Computed values

4H-CSi, substitutional gallium impurity at the silicon site adjacent to the carbon vacancy, 4H polytype, charge -1, on the C site with 4 Si at 1.89 Å and the Si site with 4 C at 1.89 to 1.90 Å, atom: Si with 3 C at 1.88 to 1.97 Å, 1.9 Å from the defect
functional: PBEsol ΔSCF on r2SCAN geometries
remark: such values missed their lab check; the frozen core may make Si's shifts 10 to 20% too large
Si 2p core-level shift relative to the same site in the perfect crystal: -1.12 eV
Si 2p BE shift referenced to the mean over Si sites in the pristine host: -1.10 eV

SiO2/4H-SiC(11-20) structure after nitridation, Si atom (bonded to 4 C at 1.88 to 1.91 Å; 4.2 Å from the defect's centre; 5.3 Å into the 4H-SiC from the interface) at interstitial H (charge +1; 1.9 Å into the 4H-SiC from the interface) in a stack
functional: PBEsol ΔSCF on HSE06 geometries
remark: atoms' shifts narrowly missed their lab check; one small model of the interface; the frozen core made Si's shifts 12% too large in test molecules
ΔBE (Si 2p, same atom, with defect minus without): 0.37 eV
initial-state part of the defect-induced Si 2p BE shift (same atom, with vs. without the defect): 0.37 eV
final-state term of ΔE_B(Si 2p) relative to the same atom in the defect-free model: 0.00 eV